Computed values

cubic HfNiCuIn [F-43m, No. 216], scandium-for-hafnium substitution, 1 in 8 by HSE (remark: doubtful: the average over energy may be far from the value at the Fermi level itself, and can even change the other way) => DOS within ~0.4 eV of E_F 0.304 states/eV per atom
tetragonal ScNi2Au [P4/mmm, No. 123], neutral scandium on the gold site, 32-atom cell by HISS => DOS within ~0.4 eV of E_F 0.258 states/eV per atom
trigonal AuAg3In2 [P3m1, No. 156], mercury-for-silver substitution (site 4 of 6), 1 in 24 by GGA-PBEsol => DOS within ~0.4 eV of E_F 0.327 states/eV per atom
orthorhombic Mo2Ir5Pt [Amm2, No. 38] by HSE => DOS within ~0.4 eV of E_F 0.553 states/eV per atom
ZrFe [Pm-3m] by optPBE-vdW => DOS within ~0.4 eV of E_F 0.705 states/eV per atom
orthorhombic Sr4Al2InPbBi8 [Pmm2, No. 25] by r²SCAN => DOS within ~0.4 eV of E_F 0.420 states/eV per atom
Cu10Sn3 [P63/m], Li substituting for Cu (site 1 of 4), 1 in 20 by r2SCAN+rVV10 => DOS within ~0.4 eV of E_F 0.208 states/eV per atom
tetragonal YRh4B4 [P42/nmc, No. 137] by r²SCAN => DOS within ~0.4 eV of E_F 0.394 states/eV per atom
orthorhombic Pd5Al3 [Pbam, No. 55] by HSE => DOS within ~0.4 eV of E_F 0.271 states/eV per atom
corundum-type V2O3 [R-3c], H substituting for O, 16.7% H by r²SCAN (remark: doubtful: the average over energy may be far from the value at the Fermi level itself, and can even change the other way) => DOS within ~0.4 eV of E_F 0.350 states/eV per atom
orthorhombic La2Au3Ag [Fmmm, No. 69] by r²SCAN => DOS within ~0.4 eV of E_F 0.714 states/eV per atom
orthorhombic Y2Ir4RhB4 [Fmmm, No. 69] by BEEF-vdW => DOS within ~0.4 eV of E_F 0.281 states/eV per atom
orthorhombic Ba2PtSi [Amm2, No. 38] by r²SCAN => DOS within ~0.4 eV of E_F 0.574 states/eV per atom
Co3Ga4 [R-3m] by OFR2 => DOS within ~0.4 eV of E_F 0.718 states/eV per atom
tetragonal Mn6GeSi [P4/mmm, No. 123], neutral manganese vacancy (next to 4 Ge and 8 Mn), 32-atom cell by r2SCAN+rVV10 (remark: doubtful: the cells may be in different spin or electronic states, so their differences needn't come from the stated change) => DOS within ~0.4 eV of E_F 0.769 states/eV per atom, spin polarisation in the vicinity of the Fermi level -25.05 %, net spin magnetisation per cell 66.6 Bohr magnetons, highest spin moment of any atom 3.207 Bohr magnetons
cubic cadmium selenide [Fm-3m, No. 225], rhenium-for-cadmium substitution, 1 in 16 by GGA-PBEsol (remark: doubtful: the moment doesn't fit the electron count, so bands are partly filled on this k-mesh) => DOS within ~0.4 eV of E_F 0.201 states/eV per atom, spin polarisation in the vicinity of the Fermi level -37.13 %, net spin magnetisation per cell 2.436 Bohr magnetons, highest spin moment of any atom 1.544 Bohr magnetons